Computed values

At the HSE level, a Ge vacancy near the interface of SiO2 on Si0.5Ge0.5(001) strained to Si (4.9 Å into the Si0.5Ge0.5 from interface 1, at a site bonded to 2 Ge + 2 Si) (remark: one site in one model; this method missed its lab check) shows a vertical trap level above EV of Si0.5Ge0.5, charge state 0 → -1 of 0.24 eV, a Franck-Condon shift in the final state of the 0 → -1 charge transition of 0.17 eV, a vertical trap level above EV of Si0.5Ge0.5, charge state -1 → 0 of -0.09 eV, a Franck-Condon shift in the final state of the -1 → 0 charge transition of 0.16 eV and a mass-weighted displacement ΔQ between charge states 0 and -1 of 2.5 amu^½ Å.